DFT results

Formula & Symmetry & experimental value & Method & Result \\
\hline
TaNbSi & Pnma & - & r2SCAN meta-GGA & crystallographic density Dx 10.19 g/cm^3; decomposition energy ΔEd (compound minus competing phases) 16 meV per atom; cohesive energy per atom 6.99 eV atom⁻¹; total DOS at the Fermi energy 0.32 per eV per atom \\
wurtz-kesterite Ag2ZnSiS4 & - & density = 4.366 g/cm³ (monoclinic, calculated from X-ray cell) & r2SCAN meta-GGA & crystallographic density Dx 4.36 g/cm^3; decomposition energy ΔEd (compound minus competing phases) -16 meV per atom; cohesive energy per atom 3.56 eV atom⁻¹ \\
Ti2V3CrB2C4 & Amm2 & - & r2SCAN meta-GGA & crystallographic density Dx 5.52 g/cm^3; decomposition energy ΔEd (compound minus competing phases) 24 meV per atom; cohesive energy per atom 6.55 eV atom⁻¹; total DOS at the Fermi energy 0.34 per eV per atom \\
RhPdAuIn2 & Pmc2_1 & - & r2SCAN+rVV10 & crystallographic density Dx 12.49 g/cm^3; decomposition energy ΔEd (compound minus competing phases) 38 meV per atom; cohesive energy per atom 4.30 eV atom⁻¹; total DOS at the Fermi energy 0.40 per eV per atom \\
HoRh2P2 & P4/nmm & - & r2SCAN meta-GGA & crystallographic density Dx 9.13 g/cm^3; decomposition energy ΔEd (compound minus competing phases) 67 meV per atom; total DOS at the Fermi energy 0.43 per eV per atom \\
Lu5Ge3 & I4/mcm & - & r2SCAN meta-GGA & crystallographic density Dx 9.90 g/cm^3; decomposition energy ΔEd (compound minus competing phases) 90 meV per atom; cohesive energy per atom 4.94 eV atom⁻¹; total DOS at the Fermi energy 0.53 per eV per atom \\
SmMgSi & P-62m & - & r2SCAN meta-GGA & crystallographic density Dx 4.99 g/cm^3; decomposition energy ΔEd (compound minus competing phases) 78 meV per atom; total DOS at the Fermi energy 0.36 per eV per atom \\
Ag2MgSiTe4 & I-4 & - & r2SCAN+rVV10 & crystallographic density Dx 5.26 g/cm^3; decomposition energy ΔEd (compound minus competing phases) 18 meV per atom; cohesive energy per atom 3.18 eV atom⁻¹ \\